First-principles data

Fm-3m Cu (111)/R-3m SnSb2Te4 (0001) Schottky contact by r2SCAN+rVV10 with HSE06 band edges (remark: this method failed a lab check: a barrier's change between two metals on one substrate) → electron barrier -0.275 eV, hole barrier 0.493 eV
Fm-3m Rb2S(110) on P21/c As2Se3(010) by r2SCAN+rVV10 with HSE06 band edges → valence offset (film less substrate) -0.240 eV, conduction offset (film less substrate) 0.755 eV